Crystal & Symmetry & System & Functional & Remark & Result \\
\hline
otherwise H-terminated Si(110) & - & reaction AsH2* + H* → AsH* + H2(g) (elimination from an adsorbed fragment; the group's H leaves with the other site's H) at two bonded surface atoms (Ge-AsH2 and Ge-H), cell area 1.25 nm² & transition-state theory on HSE06-D3(BJ)//r2SCAN+rVV10 & not checked against measurements & log_10 of the elementary rate constant k in s⁻¹ for passage over the barrier at T = 400 °C 0.4; log_10 of the elementary rate constant k in s⁻¹ for passage over the barrier at T = 600 °C 3.5; log_10 of the elementary rate constant k in s⁻¹ for passage over the barrier at T = 800 °C 5.5; log_10 of the elementary rate constant k in s⁻¹ for passage over the barrier at T = 1000 °C 6.9 \\
HF$_2$⁻-induced splitting of Si(OH)$_2$F-OSi(OH)$_3$ (SiO$_2$ model cluster) at its Si–O bond under aqueous conditions & - & associative pathway, 6 additional explicit waters, etchant concentration 1 mol/L & LC-ωPBE-D3(BJ)/SMD//B3LYP-D4 & this method missed its lab check; the change with temperature is unreliable & log10 of the per-bond transition state theory rate in s⁻¹ at 80 °C in 1 M etchant 6.0 \\
bare β-Ga2O3(010) & - & Cl atom (in AlCl2; bonded to Al) of reacted AlCl3 (split into AlCl2 (on Ga and O) and Cl (on Ga)), coverage 0.73 per nm² & PBEsol ΔSCF on r2SCAN+rVV10 geometries & its lab check passed, but had no case like this; the surface is metastable, as it has a lower form; other products may be lower & Cl 2p3/2 binding energy (referenced to the vacuum level of the adsorbate-free surface, calibrated to one measured line) 204.98 eV \\
ZnO & P63mc & wurtzite structure, in uniaxial strain normal to (11-20), lateral lattice held & r2SCAN meta-GGA & - & stored elastic energy at 18% elongation 208.3 meV per atom \\
aqueous-phase [Ga(C$_{10}$H$_{13}$N$_2$O$_8$)(H$_2$O)] & - & octahedral, singlet, ligand bound by 2 amine N and 3 carboxyl O, protonated at carboxyl O; ligand, in any protonation state: ethylenediaminetetraacetate & ωB97M-V/SMD//B3LYP-D4 with 12 explicit outer waters & - & total IAO charge of the explicit outer hydration shell -0.10 e \\
reaction Mo(N(CH3)2)2N* → Mo(N(CH3)2)2* + N* on Mo/N-terminated β-Mo2N(001) & - & - & r2SCAN+rVV10//rev-vdW-DF2 & this method puts whole depositions too far uphill & reaction energy with each species adsorbed separately 0.31 eV \\
amorphous Al2O3 with 7.2 F per nm² & - & F atom (bonded to Al of the surface) of reacted CF2 (split into CF (on Al and O) and F (on Al)), coverage 0.90 per nm² & r2SCAN ΔSCF on r2SCAN+rVV10 geometries & not checked against measurements; one small patch, and a learned potential made the glass; the surface is metastable, as it has a lower form; other products may be lower & F 1s binding energy shift relative to F bonded to C in gas-phase CF$_2$ -3.93 eV; initial-state contribution to the fluorine 1s chemical shift from fluorine bonded to carbon in CF$_2$ vapour -2.83 eV; F 1s core-level shift minus its initial-state part, relative to F bonded to C in gas-phase CF$_2$ -1.10 eV \\
4H-SiC & P6$_3$mc & O$_\text{i}$–Si$_\text{C}$, 4H polytype, charge 0, on the C site with 4 Si at 1.89 Å, atom: C with 4 Si at 1.80 to 1.95 Å and 1 O at 2.30 Å, 2.3 Å from the defect & HSE06 ΔSCF on r2SCAN geometries & such values missed their lab check & C 1s binding energy shift with respect to the corresponding site in the pristine bulk -0.48 eV; C 1s core-level shift with respect to the site-averaged pristine bulk value -0.50 eV \\
gas-phase MoO$_2$(C$_2$H$_5$)Br···Zn(C$_2$H$_5$)$_2$ adduct formed prior to ligand exchange to MoO$_2$(C$_2$H$_5$)$_2$ and Zn(C$_2$H$_5$)Br & - & in the singlet electronic state & ωB97X-D3(BJ) & - & separation of the zinc and bromine atoms between which the reaction forms a bond 3.27 Å; MBO(Zn–Br) for the bond formed during the reaction 0.00 \\
tetragonal TiSrO$_3$ & - & Ru$_\text{Ti}$, spin magnetic moments of 2 and 1 μB in charge states 0 and -1, respectively & HISS + one-dimensional multiphonon theory with HSE06 coupling & the carrier changes its orbital on the way; depends on the cell's size; may include a distortion of the host itself; from an extrapolated curve; such values missed their lab check badly, and real capture can be far faster & direct nonradiative multiphonon electron capture cross section at T = 300 K, initial charge state 0 5.8e-15 cm² \\
perovskite SrZrO$_3$ with 1 La and 1 K for Sr per 8 formula units & - & most stable configuration found, fully relaxed, Pm symmetry, pseudocubic a ≤ b ≤ c, clamped single-domain values at 0 K & DFT (PBEsol) & the same calculation in r2SCAN+rVV10 missed its lab check; the cell is polar, so this may be a frozen ferroelectric's response & avg. static dielectric constant κ 36.3; static dielectric constant ε$_0$ in the a direction 37.1; zero-frequency dielectric constant for E ∥ b 38.3; static dielectric constant along c 33.4 \\
selenium-substituted monoclinic HfO$_2$, space group P21/c, with Se on 1.56% of anion sites & - & Hf$_{32}$O$_{63}$Se supercell, zero stress & r2SCAN+rVV10 & - & average clamped static dielectric constant 18.1; smallest principal value of ε$_r$^S (static) 14.9; intermediate principal value of the clamped static dielectric tensor 18.8; largest principal static ε$_r$ at constant strain 20.7 \\